MoB2S4 in P-6m2 by r2SCAN+rVV10 => average volume per atom 16 Å³ per atom
MgGa<sub>2</sub>Se<sub>2</sub>S<sub>2</sub> in R-3m, #166 by r2SCAN+rVV10 => average volume per atom 22 Å³ per atom